Formula	Symmetry	Case	Theory	Calculated smallest direct gap [eV]
As1 B3 P2	P3m1	(11-20) face, 9.8 Å slab	DFT (PBEsol)	0.720